According to r²SCAN+rVV10, triclinic ClF₂In [No. 2] has an incompressibility of 19 GPa.
At the r2SCAN meta-GGA level, full-Heusler Co₂SnTi shows an incompressibility of 172 GPa.
According to r2SCAN meta-GGA, Nb₂Ni₃Si Laves phase has an incompressibility of 223 GPa.
According to r2SCAN meta-GGA, monoclinic Nb₂O₅ (niobia) [No. 14] has an incompressibility of 132 GPa.
According to r²SCAN+rVV10, cubic C₃Sc₃Ta [No. 214] has an incompressibility of 153 GPa.
According to r²SCAN+rVV10, Ge4Te3Se [R3m] has an incompressibility of 38 GPa.
At the r²SCAN+U level, rhombohedral FeNi₁₂O₁₃ [No. 148] shows an incompressibility of 209 GPa.
According to r²SCAN+U, monoclinic Bi₂Mg₈O₁₁ [No. 4] has an incompressibility of 99 GPa.
According to r2SCAN meta-GGA, monoclinic NaSb₂Sn₂ [No. 12] has an incompressibility of 29 GPa.
At the r2SCAN meta-GGA level, orthorhombic NaOH·H₂O [No. 61] shows an incompressibility of 21 GPa.
At the r2SCAN meta-GGA level, Cu2Au2O3 [I41/amd] shows an incompressibility of 137 GPa.
At the r2SCAN meta-GGA level, CsOs12Si10Sb2 [P4/mmm] shows an incompressibility of 116 GPa.